## bare NiAl(110), surface Al atom (bonded to 6 Ni and 2 Al, and to N of the adsorbate; 0.3 Å above the adsorbate-free surface's top heavy atom) beside intact adsorbed HNEt2, coverage 1.08 per nm²
RPBE ΔSCF on r2SCAN+rVV10 geometries results
remark: its lab check passed, but had no case like this
Al 2p3/2 chemical shift referenced to the substrate's own Al 2p3/2 line: 0.30 eV